Simulation summary

Zr3O (P6_322); PBEsol; density of states within about 0.2 eV of the Fermi level: 0.706 states/eV per atom
CaBi2O4 (001) surface (C2/m), thickness t = 12.2 Å; r²SCAN; electron affinity: 3.3 eV
Ru4Si3Ge3 (C222); PBEsol+DMFT; largest lasting moment of a d shell in the paramagnet: 0.000 μB; largest instantaneous moment of a d shell: 1.440 μB
ZrCuAgSi2 (F222); r²SCAN; density: 6.775 g/cm³; mean distance to the nearest neighbour: 2.471 Å; mean distance from Cu to its 8 nearest neighbours: 2.580 Å; mean distance from Ag to its 8 nearest neighbours: 2.580 Å
In6NP3As2 (Cm), neutral N-on-P antisite (site 2 of 3), 36-atom cell; r²SCAN; mean outward shift of the defect site's first shell of neighbours: -0.297 Å; largest shift of a host atom: 0.319 Å
Hf2Au3 (110) surface (P4/nmm), thickness t = 9.9 Å; PBEsol; surface energy: 1.5 J/m²
ScRhPt2 (C2/m); MACE-MPA-0 (machine-learned potential); shear modulus (Hill average): 87.36 GPa; Young's modulus (Hill average): 226.5 GPa; elastic constant C11: 263.2 GPa; elastic constant C12: 149.4 GPa; elastic constant C13: 144.2 GPa; elastic constant C33: 267.4 GPa
alpha-GeSe (Pnma), Br substituting for Se, 1 in 16; r2SCAN+rVV10 (remark: doubtful); substitution energy: 0.5 eV
monoclinic As2Se3, I_{Se} defect (site 2 of 3), on 1 of 24 sublattice sites; LDA; net spin moment of the cell: 1 μB; largest spin moment on one atom: 0.515 μB
La2H2Cl3I (P3m1), neutral F_{i} defect, supercell of 32 atoms; r2SCAN+D3(BJ); largest shift of a host atom: 1.082 Å
L12 VIr3; SCAN+rVV10; density of states within about 0.4 eV of the Fermi level: 0.572 states/eV per atom
Nb2VC2 (001) surface (C2/m), thickness t = 22.1 Å; PET-MAD-S 1.6 (machine-learned potential); surface energy: 2.8 J/m²
LaPtAuGa2 (P4/nmm), (110) surface, 8.7 Å film; PET-OMAD-S (machine-learned potential); surface energy: 1.0 J/m²
Ni2ZrGe2 (I4/mmm), Al_{Ge} defect, on 1 of 10 sublattice sites; HSE06; substitution energy: 0.2 eV
inverse spinel NiFe2O4 (Imma), neutral Va_{Fe} defect (4-fold site), supercell of 28 atoms; r²SCAN; net spin moment of the cell: 39.97 μB; largest spin moment on one atom: 3.915 μB
Ag2Hg6BiSbO12 (R-3); r²SCAN (remark: doubtful: the cell and its end members may not have kept one structure); energy of mixing from AgHg3SbO6 and AgHg3BiO6 in the R-3c structure: 1.158 meV/atom
Sr2ZnPAs (Cmc21); r²SCAN; bulk modulus: 49 GPa
YCuAs2 (I4/mmm); HSE06; calculated band gap: 0.0 eV
Y2SnC (P63/mmc); PET-OMat-S (machine-learned potential); lowest optical phonon at the zone centre (negative if imaginary): 43.17 cm⁻¹
HfP2O6ClF (P3m1); r2SCAN+D3(BJ); formation energy: -2.8 eV per atom
In3Al5N6P2 (P3m1), Mg_{Al} defect (site 2 of 5), on 1 of 15 sublattice sites; AM05; density of states within about 0.4 eV of the Fermi level: 0.081 states/eV per atom
Sr2RhGa (R3m); r²SCAN; density of states within about 0.2 eV of the Fermi level: 0.674 states/eV per atom
CaAg2Ge2 (Fmmm); r²SCAN; calculated band gap: 0.0 eV
NbPd2 (Immm), Cd_{Pd} defect, on 1 of 18 sublattice sites; PBEsol; lattice constant a: 2.807 Å; lattice constant b: 3.936 Å; lattice constant c: 8.365 Å; mean distance from the doped site to its 12 nearest neighbours: 2.824 Å; change in volume per atom: 1.005 %
Ga2Al3P5 (100) surface (C2), thickness t = 12.9 Å; TASK; electron affinity: 4.2 eV
Ti3Ru3IrPt2Sn3 (Imm2); r²SCAN; mean distance from Pt to its 12 nearest neighbours: 2.832 Å
Cr3Mn3Te8 (R-3m), Mg substituting for Mn (6-fold site), 1 in 6; r2SCAN+rVV10; substitution energy: -0.6 eV
HfZr2Ag (110) surface (P4/mmm), thickness t = 8.9 Å; HSE12s; density of states within about 0.2 eV of the Fermi level: 0.961 states/eV per atom
RhCoPt2 (R-3m); MACE-MPA-0 (machine-learned potential); volume: 14 Å³ per atom
Mg2Zn2CdO5 (Imm2); PBEsol; formation energy: -1.8 eV per atom
Pb8Te (I4/mmm); PBEsol; density of states within about 0.2 eV of the Fermi level: 0.575 states/eV per atom; shear modulus (Hill average): 5.67 GPa; Young's modulus (Hill average): 16.37 GPa; elastic constant C11: 65.90 GPa; elastic constant C12: 35.31 GPa; elastic constant C13: 42.65 GPa
Ni2AuIn (100) surface (I-4m2), thickness t = 5.7 Å; MACE-MPA-0 (machine-learned potential); surface energy: 1.4 J/m²